Calculated properties

| formula | symmetry | case | theory | remark | change in the fault energy per 1% of sites (estimated for a dilute random solution) [mJ/m²] |
|---|---|---|---|---|---|
| osmium | P6₃/mmc, No. 194 | Rh solute atom at an Os lattice site near the I2 SF on (0001) | DFT (r2SCAN) | this method missed its lab check | -12.4 |
| platinum | Fm-3m, No. 225 | Ru substituting for Pt at the (111) coherent twin boundary | DFT (r2SCAN) | this method missed its lab check | -1.1 |